{"compound": "SrRu2SiP", "space_group": "I4mm", "system": "Cu substituting for Ru, 1 in 10", "method": "DFT-r2SCAN", "N(E) within ~0.4 eV of E_F [states/eV per atom]": 0.352}
{"compound": "tetragonal Ir-Ni compound Ir₄Ni₅", "space_group": "I4/mmm, tetragonal", "system": "neutral Ni monovacancy (next to 6 Ir and 6 Ni), 27-atom supercell, Ni-rich conditions", "method": "PET-OMat-S (machine-learned potential)", "formation enthalpy [eV]": 1.6}